Simulation summary

PBE gives C<sub>2</sub>TaTi (#166) (remark: doubtful: it includes the strain energy of another functional's geometry) a formation energy of -0.84 eV per atom.

PBEsol predicts that Pb substituting for As in NbSiAs (P4/nmm) (1 in 8) has a density of states within about 0.4 eV of the Fermi level of 0.250 states/eV per atom.

Experiment gives Cu (Fm-3m) a plasma energy of 9.3 eV (optical constants). WC gives face-centered cubic Cu a density of states within about 0.4 eV of the Fermi level of 0.328 states/eV per atom, a Drude plasma energy (mean over directions) of 8.874 eV and a resistivity times mean free path, ρλ (mean over directions) of 6.751 10⁻¹⁶ Ω m².

PBEsol predicts that pyrite IrSe<sub>2</sub> has a density of 10.72 g/cm³, a mean distance to the nearest neighbour of 2.483 Å, a lattice constant a of 6.008 Å and a mean distance from Ir to its 6 nearest neighbours of 2.483 Å.